DFT results

crystal  symmetry  case  functional  avg. NN distance rNN [Å]  film thickness t from the outermost nuclear positions [Å]  minimum nearest-neighbour distance [Å]
MgTaPt2  P4/mmm  (110) surface, 10.1 Å film  DFT-r2SCAN  2.747  8.910  2.696